2H-AlGaN2 layer (5 µm, 2.3e16 cm⁻³ doping) by VASP (PBE) => breakdown voltage V_B 1140 V, critical electric field 3.47 MV/cm, log₁₀ tunnelling current density at breakdown -3.89 A/cm², v_drift of electrons at breakdown 0.932 10⁷ cm/s
Ag3NbTe4 (P-43m) by r²SCAN+rVV10 => volume per atom 31.8 Å^3/atom